DFT results

DFT (LDA) gives titanium-site cadmium in ilmenite-type magnesium titanate (7.14% Cd-doped) a M_tot per cell of 2 μ_B and a largest atomic spin magnetic moment of 0.379 μ_B.
DFT (r2SCAN) predicts that a neutral hafnium vacancy defect in Hf₂NbPd₉ in P4/mmm (24-atom host supercell) has a N(E) within ~0.4 eV of EF of 0.249 states/eV per atom.
r²SCAN+rVV10 gives a (101)-oriented surface of Nb₅VW₄ in P4/mmm (t_film = 9.4 Å) a γ_surf of 3.62 J/m².
DFT (r2SCAN) predicts that a (100)-oriented surface of KAlTi₂O₆ in C2/c (t_film = 8.4 Å) has an E_vac − E_VBM of 4.97 eV.
vdW-DF-C09 gives a neutral interstitial hydrogen atom in Pt₄SSe₇ in P3m1 (36-atom cell, μi = μi(pure element)) (remark: doubtful: it includes the strain energy of another functional's geometry) a defect formation energy of 0.58 eV.
HISS predicts that neutral antisite gold on the tin sublattice (next to 4 Au and 8 Pd) in Pd₇Au₆Sn₃ in P4/mmm (32-atom host supercell) has a N(E) within ~0.4 eV of EF of 0.240 states/eV per atom.
hybrid DFT (HSE06) gives iridium-site zinc (4-fold site) in Mg₂Ir₅CuB₂ in P4/mbm (1 of 20 replaced) (remark: doubtful) a N(E) within ~0.4 eV of EF of 0.245 states/eV per atom.
MACE-MPA-0 (machine-learned potential) predicts that silicon-site germanium (next to 4 Hf, 4 Nb and 1 Zr) in HfZrNb₂Si₂ in I4mm (1 of 10 replaced) has a substitution energy E_sub of 0.21 eV.
DFT-PBEsol predicts that the (100) surface of Hf4CN in I41md (11.3 Å film) has a N(E) within ~0.2 eV of EF of 0.673 states/eV per atom.
AM05 predicts that a (010)-oriented surface of MgRh₂Zn₃ in P2₁/m (t_film = 8.1 Å) has a N(E) within ~0.2 eV of EF of 0.462 states/eV per atom.
DFT-PBEsol gives a neutral gallium vacancy defect in lithium tetraiodogallate (LiGaI₄) in I4̄ (48-atom cell, μi = μi(pure element)) a defect formation energy of 3.49 eV.
PBEsol+D3(BJ) gives a neutral Zn vacancy (site 2 of 2) in BeHg3Zn2Te6 in Cm (36-atom cell, from the pure elements) (remark: doubtful: it includes the strain energy of another functional's geometry) a defect formation energy of 1.92 eV.
AM05 predicts that a neutral lead vacancy defect (site 2 of 2) in Pb₃Zr₂TiO₉ in Amm2 (30-atom cell, μi = μi(pure element)) (remark: doubtful: it includes the strain energy of another functional's geometry) has a defect formation energy of 4.39 eV.
hybrid DFT (HSE06) gives Cd₈S₂Se₅Te in Cm a computed largest Eg near the Fermi energy of 1.156 eV and a computed energy gap between occupied and unoccupied states of 1.156 eV.
DFT (r2SCAN) predicts that oxygen-site selenium in gamma-magnesium orthogermanate (1 of 32 replaced) has an a-axis lattice constant of 8.345 Å, a mean nearest-neighbor distance dNN of the dopant site of 2.179 Å and a volume change per atom of 3.573 %.
DFT (LDA) gives a (100)-oriented surface of YScSb in P4/nmm (t_film = 8.6 Å) an electron work function of 3.66 eV.